Calculated properties

clean (0001) facet of Ru, reaction Ru(chd)(CO)3 → Ru(chd)(CO)3* (between the inhibitors; Ru(chd)(CO)3 = tricarbonyl(1,3-cyclohexadiene)ruthenium) at a full inhibitor layer of (dimethylamino)trimethylsilane (bound by SiMe3(NMe2) → SiC5H14N* + ½ H2; 1.9 per nm²), 1.57 nm² slab cell, gas phase at 10 Pa by transition-state theory on r2SCAN+rVV10 (remark: not checked against measurements; from a constrained structure, not a true saddle; the inhibitors move aside, over an unknown barrier; the top may be a constrained point on the way into the layer; with estimated vibrations) → log10(ν / s⁻¹) of the reaction out of the adsorbed state at 250 °C 12.0, log10 of the first-order rate constant for reaction of the adsorbed species, in s⁻¹, at 250 °C 12.3
a-Si3N4 with 4.3 NH2/nm² and 4.3 NH/nm², reaction RuO4 → RuO4* (in which the surface's Si-N bond parts) at a full inhibitor layer of HCOOH (bound by HCOOH + NH2* → CHO2* + NH3; 4.3 per nm²), 1.16 nm² slab cell, gas phase at 10 Pa by transition-state theory on r2SCAN+rVV10 (remark: not checked against measurements; from a constrained structure, not a true saddle; its edge-sharing tetrahedra may be unusually reactive; one patch of a glass that a learned potential made; other bonds change too; the slab has a lower form; with estimated vibrations) → log10(ν / s⁻¹) of the reaction out of the adsorbed state at 250 °C 12.3, log10 of the first-order rate constant for reaction of the adsorbed species, in s⁻¹, at 250 °C -21.7